DFT results

transition-state theory on r2SCAN+rVV10 gives the reaction C4H7O* + H2O → butanal + OH* at a full inhibitor layer of butanal (bound by butanal → C4H7O* + ½ H2; 6.1 per nm²) on clean Co(0001) (1.47 nm² cell, gas at 10 Pa) (remark: this method missed its lab check on layers' densities and losses; a higher saddle may lie on the way) a log10 of the reverse rate constant in s⁻¹ (250 °C) of 3.1 and a log10 of the reaction probability per collision (250 °C) of -15.6.

transition-state theory on r2SCAN+rVV10 predicts that the reaction MoOCl4 → MoOCl3* + Cl* on clean Ru(10-10) (0.92 nm² cell, gas at 10 Pa) (remark: this method missed its lab check on sticking probabilities; other bonds change too; r2SCAN+rVV10's magnetism here may be an artefact) has a log10 of the reverse rate constant in s⁻¹ (250 °C) of 2.1 and a log10 of the reaction probability per collision (250 °C) of 0.0.

transition-state theory on rev-vdW-DF2//r2SCAN+rVV10 predicts that the reaction Hf(NMe2)4 → C8H23HfN4* + H* (by C-H scission; Hf(NMe2)4 = tetrakis(dimethylamido)hafnium) at a full inhibitor layer of butanal (bound by butanal → C4H7O* + H*; 3.8 per nm²), less one molecule per cell, on bare C54-TiSi2(001) (1.57 nm² cell, gas at 10 Pa) (remark: not checked against measurements; a product has no bond to the surface, and might desorb; the inhibitors move aside, over an unknown barrier; the slab has a lower form; with estimated vibrations) has a log10 of the reverse rate constant in s⁻¹ (250 °C) of 12.5.

transition-state theory on ωB97M-V//r2SCAN+rVV10 predicts that the reaction MoO2Br* + H2 → MoHO2* + HBr on monoclinic ZrO2(-111) terminated by 4.5 bridging OH per nm² and carrying the product of the step O-H* + MoO2Br2 → O-MoO2Br* + HBr (1.33 nm² cell, gas at 10 Pa) (remark: not checked against measurements; the reference surface relaxed to a lower form) has a log10 of the reverse rate constant in s⁻¹ (250 °C) of 10.9 and a log10 of the reaction probability per collision (250 °C) of -18.6.